## orthorhombic InScTe3 [Cmc21]
DFT (r2SCAN) results
volume per atom: 34.4 Å3/atom

## monoclinic Zn2MgSe3 [Cc]
r2SCAN+rVV10 results
volume per atom: 23.6 Å3/atom

## LaBi [Fm-3m]
DFT (r2SCAN) results
volume per atom: 37.0 Å3/atom

## orthorhombic Ga3Y2Ge [Pmm2]
DFT (r2SCAN) results
volume per atom: 20.6 Å3/atom